## HfAgTeSe in R3m, at 8 GPa
PW91 results
calculated band gap: 0.00 eV

## SnGeO2 in Cmc2_1, No. 36
rev-vdW-DF2 results
calculated band gap: 1.51 eV